Simulation summary

At the PBEsol on HSE06 geometries level, a Ge vacancy defect in zinc-blende SiGe (an ordered alloy, charge -1, spin 1/2, about Cs symmetry, nucleus: Ge with 4 Si at 2.40 to 2.42 Å, 6.26 Å from the atom with the most spin) (remark: a lower, rearranged state exists; the state is in doubt; the ground state is unsure; the isotropic part lacks core polarization) shows a ⁷³Ge isotropic HF parameter a of -3.22 MHz and an anisotropic ⁷³Ge hyperfine coupling constant b (A∥ = a + 2b) of -0.89 MHz.